{"compound": "VO2 (vanadium(IV) oxide)", "space_group": "C2/c", "method": "r2SCAN+U", "K/G": 1.74, "P-wave velocity VP [km/s]": 6.83, "S-wave velocity VS [km/s]": 3.89, "average speed of sound [km/s]": 4.33, "Debye temperature TD [K]": 564, "minimum phonon thermal conductivity [W/m·K]": 1.6, "expt.": "VO2 (semiconducting (low-temperature), P21/c): Debye temperature = 750 K (150 to 300 K, calorimetric, heat capacity)"}
{"compound": "Ta4Co2N", "space_group": "Fd-3m", "method": "r²SCAN", "remark": "metallic, and in good metals electrons carry most of the heat", "K/G": 2.16, "P-wave velocity VP [km/s]": 5.35, "S-wave velocity VS [km/s]": 2.86, "average speed of sound [km/s]": 3.19, "Debye temperature TD [K]": 397, "minimum phonon thermal conductivity [W/m·K]": 1.1}
{"compound": "SrMgCr2O8", "space_group": "P-3m1", "method": "r²SCAN", "K/G": 2.63, "P-wave velocity VP [km/s]": 5.64, "S-wave velocity VS [km/s]": 2.83, "average speed of sound [km/s]": 3.18, "Debye temperature TD [K]": 388, "minimum phonon thermal conductivity [W/m·K]": 1.1}
{"compound": "K2Ti(BO3)2", "space_group": "R-3m", "method": "r²SCAN", "K/G": 2.07, "P-wave velocity VP [km/s]": 6.89, "S-wave velocity VS [km/s]": 3.73, "average speed of sound [km/s]": 4.17, "Debye temperature TD [K]": 545, "minimum phonon thermal conductivity [W/m·K]": 1.5}
{"compound": "Tl2CeS3", "space_group": "C2/m", "method": "r2SCAN+rVV10", "K/G": 2.39, "P-wave velocity VP [km/s]": 3.12, "S-wave velocity VS [km/s]": 1.62, "average speed of sound [km/s]": 1.81, "Debye temperature TD [K]": 179, "minimum phonon thermal conductivity [W/m·K]": 0.39}
{"compound": "CaFePdGe2", "space_group": "I-4m2", "method": "r²SCAN", "remark": "metallic, and in good metals electrons carry most of the heat", "K/G": 2.15, "P-wave velocity VP [km/s]": 4.82, "S-wave velocity VS [km/s]": 2.58, "average speed of sound [km/s]": 2.88, "Debye temperature TD [K]": 327, "minimum phonon thermal conductivity [W/m·K]": 0.80}
{"compound": "GdFe4Al8", "space_group": "I4/mmm", "method": "r²SCAN", "remark": "metallic, and in good metals electrons carry most of the heat", "K/G": 1.32, "P-wave velocity VP [km/s]": 6.76, "S-wave velocity VS [km/s]": 4.14, "average speed of sound [km/s]": 4.57, "Debye temperature TD [K]": 556, "minimum phonon thermal conductivity [W/m·K]": 1.4}
{"compound": "HfTe4Cl6", "space_group": "P-1", "method": "r2SCAN+rVV10", "K/G": 2.55, "P-wave velocity VP [km/s]": 2.44, "S-wave velocity VS [km/s]": 1.24, "average speed of sound [km/s]": 1.39, "Debye temperature TD [K]": 132, "minimum phonon thermal conductivity [W/m·K]": 0.28}
{"compound": "NiCo3Cr8S16", "space_group": "R3m", "method": "r²SCAN", "K/G": 2.52, "P-wave velocity VP [km/s]": 5.90, "S-wave velocity VS [km/s]": 3.01, "average speed of sound [km/s]": 3.37, "Debye temperature TD [K]": 388, "minimum phonon thermal conductivity [W/m·K]": 0.99}
{"compound": "Ca5In2Sb6", "space_group": "Pbam", "method": "r2SCAN+rVV10", "K/G": 1.69, "P-wave velocity VP [km/s]": 3.87, "S-wave velocity VS [km/s]": 2.23, "average speed of sound [km/s]": 2.47, "Debye temperature TD [K]": 236, "minimum phonon thermal conductivity [W/m·K]": 0.48}
{"compound": "kusachiite (bismuth cuprate)", "method": "r²SCAN", "K/G": 2.20, "P-wave velocity VP [km/s]": 3.39, "S-wave velocity VS [km/s]": 1.80, "average speed of sound [km/s]": 2.02, "Debye temperature TD [K]": 243, "minimum phonon thermal conductivity [W/m·K]": 0.64}
{"compound": "MgSn2Sb2", "space_group": "Cmc2_1", "method": "r2SCAN+rVV10", "remark": "metallic, and in good metals electrons carry most of the heat", "K/G": 2.49, "P-wave velocity VP [km/s]": 3.08, "S-wave velocity VS [km/s]": 1.57, "average speed of sound [km/s]": 1.76, "Debye temperature TD [K]": 172, "minimum phonon thermal conductivity [W/m·K]": 0.37}
{"compound": "Cr2ZnC", "space_group": "P6_3/mmc", "method": "r²SCAN", "remark": "metallic, and in good metals electrons carry most of the heat", "K/G": 1.33, "P-wave velocity VP [km/s]": 6.71, "S-wave velocity VS [km/s]": 4.11, "average speed of sound [km/s]": 4.54, "Debye temperature TD [K]": 602, "minimum phonon thermal conductivity [W/m·K]": 1.6}
{"compound": "gammaII-lithium iron orthosilicate", "method": "r2SCAN+U", "K/G": 1.92, "P-wave velocity VP [km/s]": 6.83, "S-wave velocity VS [km/s]": 3.79, "average speed of sound [km/s]": 4.22, "Debye temperature TD [K]": 575, "minimum phonon thermal conductivity [W/m·K]": 1.7}
{"compound": "LaCoRuSi2", "space_group": "I-4m2", "method": "r²SCAN", "remark": "metallic, and in good metals electrons carry most of the heat", "K/G": 1.48, "P-wave velocity VP [km/s]": 5.81, "S-wave velocity VS [km/s]": 3.47, "average speed of sound [km/s]": 3.84, "Debye temperature TD [K]": 444, "minimum phonon thermal conductivity [W/m·K]": 1.1}
{"compound": "Ta5AuS", "space_group": "F-43m", "method": "r²SCAN", "remark": "metallic, and in good metals electrons carry most of the heat", "K/G": 2.43, "P-wave velocity VP [km/s]": 4.50, "S-wave velocity VS [km/s]": 2.32, "average speed of sound [km/s]": 2.60, "Debye temperature TD [K]": 297, "minimum phonon thermal conductivity [W/m·K]": 0.75}
{"compound": "triclinic K2Mo4O13", "method": "r²SCAN", "K/G": 2.10, "P-wave velocity VP [km/s]": 3.54, "S-wave velocity VS [km/s]": 1.91, "average speed of sound [km/s]": 2.13, "Debye temperature TD [K]": 257, "minimum phonon thermal conductivity [W/m·K]": 0.67}
{"compound": "BaGeF", "space_group": "R-3m", "method": "r²SCAN", "K/G": 1.80, "P-wave velocity VP [km/s]": 4.16, "S-wave velocity VS [km/s]": 2.35, "average speed of sound [km/s]": 2.61, "Debye temperature TD [K]": 270, "minimum phonon thermal conductivity [W/m·K]": 0.59}
{"compound": "Nb3Ru3Ir2", "space_group": "Pmmm", "method": "r²SCAN", "remark": "metallic, and in good metals electrons carry most of the heat", "K/G": 2.58, "P-wave velocity VP [km/s]": 5.65, "S-wave velocity VS [km/s]": 2.86, "average speed of sound [km/s]": 3.20, "Debye temperature TD [K]": 384, "minimum phonon thermal conductivity [W/m·K]": 1.0}
{"compound": "V4Mn3Ga", "space_group": "Pmmm", "method": "r²SCAN", "remark": "metallic, and in good metals electrons carry most of the heat", "K/G": 1.23, "P-wave velocity VP [km/s]": 5.51, "S-wave velocity VS [km/s]": 3.44, "average speed of sound [km/s]": 3.79, "Debye temperature TD [K]": 471, "minimum phonon thermal conductivity [W/m·K]": 1.2}
{"compound": "Sr2Zn7Al", "space_group": "P-4m2", "method": "r²SCAN", "remark": "metallic, and in good metals electrons carry most of the heat", "K/G": 2.06, "P-wave velocity VP [km/s]": 4.15, "S-wave velocity VS [km/s]": 2.25, "average speed of sound [km/s]": 2.51, "Debye temperature TD [K]": 275, "minimum phonon thermal conductivity [W/m·K]": 0.65}
{"compound": "BaMn2Sn2", "space_group": "I4/mmm", "method": "r²SCAN", "remark": "metallic, and in good metals electrons carry most of the heat", "K/G": 1.59, "P-wave velocity VP [km/s]": 3.84, "S-wave velocity VS [km/s]": 2.25, "average speed of sound [km/s]": 2.49, "Debye temperature TD [K]": 249, "minimum phonon thermal conductivity [W/m·K]": 0.52}
{"compound": "TaNiRuIr", "space_group": "Pmmm", "method": "r²SCAN", "remark": "metallic, and in good metals electrons carry most of the heat", "K/G": 1.88, "P-wave velocity VP [km/s]": 5.62, "S-wave velocity VS [km/s]": 3.14, "average speed of sound [km/s]": 3.50, "Debye temperature TD [K]": 433, "minimum phonon thermal conductivity [W/m·K]": 1.1}
{"compound": "Ruddlesden-Popper Ba2ZrO4", "space_group": "I4/mmm", "method": "r²SCAN", "K/G": 1.96, "P-wave velocity VP [km/s]": 5.70, "S-wave velocity VS [km/s]": 3.14, "average speed of sound [km/s]": 3.50, "Debye temperature TD [K]": 406, "minimum phonon thermal conductivity [W/m·K]": 1.0}